r²SCAN predicts that Hf4TiN5 (space group R-3m, No. 166) has a mass density of 12.33 g/cm3, a signed distance to the hull of all other phases (positive above) of 44 meV/atom, a cohesive energy E_c of 7.29 eV/atom and a Fermi-level density of states of 0.33 per eV per atom. r2SCAN+rVV10 gives HfZn4P4 (space group P-3m1) an atomic volume of 18.4 Å^3/atom.